Simulation summary

Q: What does r²SCAN give for the (001) surface of K2Cu3Se4O12 (P-1) (Se-terminated, with 2 O beneath)?
A: The calculated electronic band gap of the surface is 1.01 eV.

Q: What does r²SCAN give for the (100) surface of red lead (Pb3O4) (terminated by Pb (out of PbO2), with 2 O (out of PbO2) and Pb beneath)?
A: The calculated electronic band gap of the surface is 1.53 eV.

Q: What does r²SCAN give for the (111) surface of CdMg5S6 (C2/m) (Mg2S2-terminated, with MgCdS2 beneath)?
A: The calculated electronic band gap of the surface is 2.65 eV.

Q: What does r²SCAN give for the (110) surface of Cu2ZnSnS4 (Pmn21) (ending in S over Zn)?
A: The calculated electronic band gap of the surface is 0.39 eV.

Q: What does r²SCAN+U+rVV10 give for the (401) surface of FeNF2 (C2/m) (ending in F over Fe)?
A: The calculated electronic band gap of the surface is 2.25 eV.

Q: What does r²SCAN+rVV10 give for the (001) surface of C16H6O8Zn2 (C2/c) (ending in 2 H over Zn)?
A: The calculated electronic band gap of the surface is 2.97 eV.

Q: What does r²SCAN+rVV10 give for the (101) surface of C2H3KS3 (P21/c) (ending in H over H (out of CH), CH (out of KCHS), S, S, KS (out of KCHS), C (out of CH) and H)?
A: The calculated electronic band gap of the surface is 2.47 eV.

Task: estimate the r²SCAN+U result for the (0001) surface of Cr2S3O12 (R-3) (CrO3-terminated, with 3 O beneath).
Answer: calculated electronic band gap of the surface 3.02 eV

Q: What does r²SCAN give for the (100) surface of MgO2 (Pa-3) (ending in O over Mg)?
A: The calculated electronic band gap of the surface is 4.46 eV.

Task: estimate the r²SCAN result for the (111) surface of Mg2(BO3)F (Pnma) (ending in Mg over OF).
Answer: calculated electronic band gap of the surface 4.40 eV

Q: What does r²SCAN give for the (21-34) surface of MgHfN2 (R-3m) (ending in MgHfN2 over MgHfN2)?
A: The calculated electronic band gap of the surface is 1.58 eV.

Task: estimate the r²SCAN result for the (110) surface of SrAg2V4O12 (P4/nbm) (ending in half a plane of SrAg over 2 O).
Answer: calculated electronic band gap of the surface 1.66 eV

Q: What does r²SCAN give for the (001) surface of orthorhombic YF3 (Pnma) (ending in 2 F over F)?
A: The calculated electronic band gap of the surface is 7.38 eV.

Task: estimate the r²SCAN result for the (001) surface of BaCu2S2 (Pnma) (ending in CuS over Cu).
Answer: calculated electronic band gap of the surface 1.09 eV

Q: What does r²SCAN+rVV10 give for the (130) surface of ZrSe3 (Cmcm) (ending in Se over Se (out of ZrSe), Zr (out of ZrSe), Se and Se)?
A: The calculated electronic band gap of the surface is 0.56 eV.

Task: estimate the r²SCAN+rVV10 result for the (110) surface of Sn5TeSe4 (I4) (terminated by half a layer of SnTe, with SnSe beneath).
Answer: calculated electronic band gap of the surface 0.45 eV

Q: What does r²SCAN+U give for the (10-10) surface of BaSrMn2O6 (P63/mmc) (ending in half a plane of Ba2O2 over 2 O)?
A: The calculated electronic band gap of the surface is 1.86 eV.

Task: estimate the r²SCAN+U result for the (110) surface of V5Cs2O13 (I4mm) (O-terminated, with O, half a layer of Cs, V and 2 O beneath).
Answer: calculated electronic band gap of the surface 1.29 eV

Task: estimate the r²SCAN result for the (001) surface of RuSrO4 (I4_1/a) (terminated by 2 O, with SrRu beneath).
Answer: calculated electronic band gap of the surface 0.79 eV

Task: estimate the r²SCAN result for the (100) surface of AlN (P4_2/mnm) (AlN-terminated, with AlN beneath).
Answer: calculated electronic band gap of the surface 3.78 eV

Task: estimate the r²SCAN+rVV10 result for the (011) surface of AgLaSrTe3 (Cmcm) (Ag-terminated, with Te beneath).
Answer: calculated electronic band gap of the surface 0.83 eV

Q: What does r²SCAN give for the (111) surface of NaIO2F2 (Cmcm) (terminated by half a layer of NaF2, with O beneath)?
A: The calculated electronic band gap of the surface is 4.98 eV.

Q: What does r²SCAN+U give for the (110) surface of Mn2CaSrO6 (Pmc2_1) (O-terminated, with half a layer of Mn and O beneath)?
A: The calculated electronic band gap of the surface is 1.09 eV.

Task: estimate the r²SCAN+U result for the (110) surface of NiCaSi2O6 (C2/c) (terminated by O (out of SiO2), with SiO (out of SiO2) and O beneath).
Answer: calculated electronic band gap of the surface 2.90 eV